Calculated properties

[DFT (PBEsol)] AlSb in F-43m, interstitial Fe, charge +1, 3 unpaired electrons: separation between the iron atom and each of its 3 nearest aluminum atoms = 2.69 angstrom, Fe–Al distance (4th nearest Al atom) = 2.76 angstrom, separation between the iron atom and each of its 3 nearest antimony atoms = 2.99 angstrom, interatomic distance r between Fe and its 4th–6th closest Sb atoms = 3.14 angstrom